At the MACE-MPA-0 (machine-learned potential) level, VMo3S4Se4 in #156 (remark: doubtful: it includes the strain energy of another functional's geometry) shows a formation energy of -0.73 eV per atom.

At the GGA-PBE level, B2 MgLi shows a density of states within about 0.2 eV of the Fermi level of 0.418 states/eV per atom and a mean Fermi velocity of 9.189 10⁵ m/s.